Calculated properties

double perovskite FeSr2SbO6 in P21/c by r2SCAN+U -> ∂Eg/∂p 9.0 meV/GPa, calculated bandgap volume deformation potential αV -1.50 eV, calculated logarithmic volume derivative of the minimum direct bandgap -1.41 eV, d ln μ/d ln V of the magnetic moment μ 0.01, bulk modulus under hydrostatic loading 165 GPa
InPb2I5 in I4/mcm by r2SCAN+rVV10 -> ∂Eg/∂p -53.2 meV/GPa, calculated bandgap volume deformation potential αV 1.11 eV, calculated logarithmic volume derivative of the minimum direct bandgap 0.96 eV, bulk modulus under hydrostatic loading 20.9 GPa